DFT results

When trigonal strontium indium germanide (SrIn2Ge2) [P-3m1] is calculated with DFT-r2SCAN, the average Bader charge of Sr is 1.40 e, the average Bader charge of In is 0.37 e and the average Bader charge of Ge is -1.07 e. When orthorhombic yttrium nickel germanide (Y3Ni2Ge2) [Immm] is calculated with DFT-r2SCAN, the average Bader charge of Y is 1.65 e, the average Bader charge of Ni is -0.91 e and the average Bader charge of Ge is -1.56 e.